{"formula": "Mg3Hf3Ni5Pd", "sg": "Cmm2", "xc": "PBEsol", "volume [Å^3/atom]": 15.4}
{"formula": "tin monocarbide (SnC)", "sg": "Imm2", "xc": "r2SCAN", "lowest Γ-point phonon frequency excluding acoustic modes (imaginary reported as negative) [cm^-1]": 100.5}
{"formula": "Se2S", "sg": "C2", "xc": "HSE06+D3", "calculated Eg (direct) [eV]": 2.862}
{"formula": "Pd2Si3", "sg": "P63/mmc", "xc": "r2SCAN+rVV10", "DOS near EF (about ±0.2 eV) [states/eV per atom]": 0.256}
{"formula": "Ca3STe2", "sg": "P-3m1", "case": "keeping the Sr3STe2 lattice", "xc": "evGW0@r2SCAN", "calculated electronic band gap [eV]": 3.57}
{"formula": "tellurium disulfide (TeS2)", "sg": "P-3m1", "xc": "HSE06+D3", "remark": "doubtful: two programs disagree under rev-vdW-DF2", "energy difference ΔE with respect to the C2 phase [meV per atom]": 119.5}
{"formula": "KTlGe", "sg": "P-6m2", "xc": "MACE-MPA-0 (machine-learned potential)", "enthalpy of formation [eV atom⁻¹]": -0.01}
{"formula": "Hf2TiS5Se", "sg": "Cm", "case": "+4.5% [100] uniaxial strain", "xc": "optB88-vdW", "calculated electronic band gap [eV]": 0.47}
{"formula": "GeTiO4", "sg": "Cc", "case": "+1% equibiaxial strain in (100)", "xc": "G0W0+BSE", "Eb (lowest direct exciton) [eV]": 2.097, "BSE refractive index at 589 nm": 1.710}
{"formula": "YScIn2N4", "sg": "Pmm2", "case": "-3% [001] uniaxial strain", "xc": "HSE06", "calculated electronic band gap [eV]": 2.64}
{"formula": "HgAl2Te4", "sg": "P-42m", "xc": "HLE16", "calculated Eg (direct) [eV]": 1.354}
{"formula": "WRuAl2", "sg": "I4/mmm", "xc": "r2SCAN+rVV10", "calculated electronic band gap [eV]": 0.00}
{"formula": "VS2IBr", "sg": "P-1", "xc": "r2SCAN+D3(BJ)-ATM", "calculated Eg (direct) [eV]": 1.054}
{"formula": "AlZrZnSn", "sg": "Pmmm", "xc": "HSE06", "calculated electronic band gap [eV]": 0.00}
{"formula": "lithium metaborate (LiBO2)", "sg": "C2/c", "xc": "HSE06+BSE", "Eb (lowest direct exciton) [eV]": 1.544, "BSE refractive index at 589 nm": 1.591}
{"formula": "WSnO4", "sg": "Pnna", "case": "+1.5% biaxial strain in the (001) plane, other dimensions held", "xc": "PET-OMat-S (machine-learned potential)", "strain energy [meV per atom]": 4.001, "⟨σ∥⟩ (tension positive) [GPa]": 2.848}